LiCdAlTe3 (space group Cm)
functional: PBEsol
remark: without LO-TO splitting
highest phonon wavenumber at q = 0 (without LO–TO splitting): 354 cm^-1

trigonal BaLa₃Al₈ (space group P3m1)
functional: PBEsol
remark: without LO-TO splitting
highest phonon wavenumber at q = 0 (without LO–TO splitting): 296 cm^-1

tetragonal SrFe₂SiP (space group I4mm)
functional: HSE06
remark: without LO-TO splitting
highest phonon wavenumber at q = 0 (without LO–TO splitting): 448 cm^-1

monoclinic Au₂InGaSe₂Te₂ (space group C2)
functional: PBEsol
remark: without LO-TO splitting
highest phonon wavenumber at q = 0 (without LO–TO splitting): 213 cm^-1

cubic Cs₂NaRhCl₆ (space group Fm3̄m)
functional: PET-MAD-S 1.6 (machine-learned potential)
remark: without LO-TO splitting
highest phonon wavenumber at q = 0 (without LO–TO splitting): 303 cm^-1

cubic CoPt₃ (space group Pm3̄m), -1.5% biaxial strain parallel to (001)
functional: PET-OMat-S (machine-learned potential)
remark: without LO-TO splitting
highest phonon wavenumber at q = 0 (without LO–TO splitting): 198 cm^-1

L12 ZnPt₃ (space group Pm3̄m), at the lattice parameters of MnPt₃
functional: MACE-MPA-0 (machine-learned potential)
remark: without LO-TO splitting
highest phonon wavenumber at q = 0 (without LO–TO splitting): 172 cm^-1

orthorhombic VWAuPt (space group Pmmm)
functional: PBEsol
remark: without LO-TO splitting
highest phonon wavenumber at q = 0 (without LO–TO splitting): 221 cm^-1

rhombohedral AuBiS₂ (space group R3̄m), +0.75% biaxial strain parallel to (0001)
functional: PBEsol
remark: without LO-TO splitting
highest phonon wavenumber at q = 0 (without LO–TO splitting): 393 cm^-1

tetragonal NaAg₄Br₅ (space group I4/mmm), (001) plane strained biaxially by +1.6%, remaining dimensions unchanged
functional: PBEsol
remark: without LO-TO splitting
highest phonon wavenumber at q = 0 (without LO–TO splitting): 162 cm^-1

rhombohedral ordered MgS₀.₅Se₀.₅ (space group R3̄m), +0.5% biaxial strain parallel to (0001)
functional: PBEsol
remark: without LO-TO splitting
highest phonon wavenumber at q = 0 (without LO–TO splitting): 343 cm^-1

tetragonal AlNbO₄ (aluminum orthoniobate) (space group I4₁md)
functional: r2SCAN
remark: without LO-TO splitting
highest phonon wavenumber at q = 0 (without LO–TO splitting): 866 cm^-1

SBr (space group Aea2)
functional: HSE06+D3
remark: without LO-TO splitting
highest phonon wavenumber at q = 0 (without LO–TO splitting): 570 cm^-1

Pb2HfNbO6 (space group R3m)
functional: SevenNet-l3i5 (machine-learned potential)
remark: without LO-TO splitting
highest phonon wavenumber at q = 0 (without LO–TO splitting): 711 cm^-1

triclinic WSCl₄ (tungsten sulfide tetrachloride) (space group P1̄), at 0.5 GPa
functional: r2SCAN+D3(BJ)
remark: without LO-TO splitting
highest phonon wavenumber at q = 0 (without LO–TO splitting): 573 cm^-1

Ga3AlPSb3 (space group Amm2)
functional: r2SCAN
remark: without LO-TO splitting
highest phonon wavenumber at q = 0 (without LO–TO splitting): 355 cm^-1

tetragonal SrZn₂PtGe (space group I4mm)
functional: PBEsol
remark: without LO-TO splitting
highest phonon wavenumber at q = 0 (without LO–TO splitting): 210 cm^-1

tetragonal AgCuMgSnTe₄ (space group I4̄), +2% strain along the [001] axis, no transverse cell relaxation
functional: r2SCAN
remark: without LO-TO splitting
highest phonon wavenumber at q = 0 (without LO–TO splitting): 248 cm^-1

triclinic CuAg₃Si₂Se₆ (space group P1), at 1 GPa
functional: PET-MAD-S 1.6 (machine-learned potential)
remark: without LO-TO splitting
highest phonon wavenumber at q = 0 (without LO–TO splitting): 461 cm^-1

CsZnScF6 (space group P312)
functional: r2SCAN
remark: without LO-TO splitting
highest phonon wavenumber at q = 0 (without LO–TO splitting): 490 cm^-1

cubic Sr₂AuAs (space group Fm3̄m)
functional: PET-OMAD-S (machine-learned potential)
remark: without LO-TO splitting
highest phonon wavenumber at q = 0 (without LO–TO splitting): 127 cm^-1

RaSe (space group Fm-3m), on the lattice of RaTe
functional: r2SCAN
remark: without LO-TO splitting
highest phonon wavenumber at q = 0 (without LO–TO splitting): 54 cm^-1

NbWAl (space group Imma)
functional: vdW-DF-cx
remark: without LO-TO splitting
highest phonon wavenumber at q = 0 (without LO–TO splitting): 531 cm^-1

PdGa (space group Pm-3m)
functional: PET-OMat-S (machine-learned potential)
remark: without LO-TO splitting
highest phonon wavenumber at q = 0 (without LO–TO splitting): 141 cm^-1